Simulation summary

## the transition state in the aqueous cleavage of the Ge-Ge bond of GeH2(GeH3)-GeH3 (a cluster model of germanium) by HF, 4 further explicit waters, etchant at 1 mol/L, direct path with no adduct; at this point: Ge-F forms, Ge-Ge breaks and 4 H transfers
B3LYP-D4/C-PCM results
remark: a structure keeps a stray imaginary mode
r(Ge–Ge_leaving): 3.451 Å
imaginary frequency magnitude: 1074 1/cm
d(Ge–F) of the forming bond: 1.856 Å
angle between the forming bond and the leaving-group bond: 173 °

## first intermediate in the aqueous cleavage of the Ge-Ge bond of GeH(GeH3)(OH)-GeH3 (a cluster model of germanium) by OH⁻ with N(CH3)4⁺, 3 further explicit waters, etchant at 1 mol/L, its parts already together, associative path; at this point: adduct
B3LYP-D4/C-PCM results
r(Ge–Ge_leaving): 2.442 Å